In-W-Ga-O glass (cation ratio In:W:Ga = 69:20:11) was studied in r2SCAN+rVV10 (remark: a learned potential made the glass), where its ρ equals 6.817 g/cm³, its modulus of elasticity equals 91.6 GPa, its average cation coordination equals 5.48, its average bond length equals 2.076 Å and its ΔE_f equals -1.95 eV atom⁻¹.